| Crystal | Space group | System | Method | Remark | Result | lab value |
|---|---|---|---|---|---|---|
| La3NiIn3Ge2 | P-62m, no. 189 | - | optB88-vdW | - | theoretical E_gap 0.00 eV | - |
| CaMg2Cu4 (100) | I4/mcm, no. 140 | 7.7 Å thick film | HSE06 | - | theoretical E_gap 0.00 eV | - |
| BaOsO3 | Pm-3m | neutral Os vacancy, 35-atom cell, from the pure elements | PBEsol | doubtful | formation energy -2.23 eV | - |
| HfZrNbS6 | - | neutral Hf-site vacancy in a sheet, calculated in a cell of 36 atoms | r²SCAN+SOC | - | average DOS within approximately ±0.4 eV of the Fermi level 0.025 states/eV per atom | - |
| In4Al3PAs6 | R3m, no. 160 | Hg-on-In substitution (site 1 of 4), 1-in-12 replacement | r²SCAN+rVV10 | doubtful | M_tot per cell 0.354 μ_B; maximum local spin moment 0.045 μ_B | - |
| Al6PAs5 | C2, no. 5 | neutral Al-site vacancy (site 1 of 3), 48 atoms per supercell, pure elements as reference | r²SCAN | - | formation energy 4.80 eV | - |
| Sr5InGa5 | P-6m2 | neutral Ga vacancy (4-fold site), 33-atom cell, from the pure elements | r²SCAN+SOC | doubtful: it includes the strain energy of another functional's geometry | formation energy 1.37 eV | - |
| h-yttrium indium oxide | - | Gd-on-Y substitution (site 2 of 2), 1-in-6 replacement | PBEsol | - | substitution energy 0.24 eV | - |
| Ta3Cr | P4/mmm, no. 123 | - | vdW-DF2 | - | average DOS within approximately ±0.4 eV of the Fermi level 1.166 states/eV per atom | - |
| strontium hexaboride | Pm-3m, no. 221 | - | r²SCAN | - | a-axis lattice constant 4.190 Å | a = 4.193 Å |
| zirconium ditelluride | R-3m, no. 166 | isolated sheet, 1-layer-thick film | HSEsol+SOC | doubtful | E_vac − E_F 4.88 eV | - |
| ZrSn3S5BrTe2 | P1 | middle pair | MACE-MPA-0 (machine-learned potential) | - | pair association energy (negative favors association) -0.124 eV | - |